* C₂₆H₁₈N₄Ni (No. 36), 6 GPa: r2SCAN computed smallest direct gap 1.184 eV
* Be3 Hg2 Se5 (No. 160): SCAN+rVV10 (remark: doubtful: it includes the strain energy of another functional's geometry) formation energy -0.51 eV per atom
* C2 Co6 Ga1 Mg1 (No. 225), moments aligned ferromagnetically: r²SCAN-L density of states within about 0.2 eV of the Fermi level 0.613 states/eV per atom, spin polarisation near the Fermi level -40.48 %, largest spin moment on one atom 0.270 μB
* trigonal BaSi₂, +1.5% biaxial strain parallel to (112̄0): LDA density of states within about 0.2 eV of the Fermi level 0.318 states/eV per atom, mean Fermi velocity 5.566 10⁵ m/s